DFT results

tetragonal Sc$_{5}$GaN$_{6}$ in P4/mmm, on the lattice of Sc5InN6 | LDA (VWN) (remark: doubtful: the gap is so narrow that the bands may be crossed or inverted) | calculated E$_{g}$ 0.05 eV
monoclinic NaV$_{2}$S$_{4}$ in P2/m | PBE | calculated E$_{g}$ 0.00 eV
trigonal WSeTe in P$\bar{3}$m1 | HSE06@PBE | calculated E$_{g}$ 0.98 eV
PbZrO3 in Amm2 | HSEsol | calculated E$_{g}$ 3.59 eV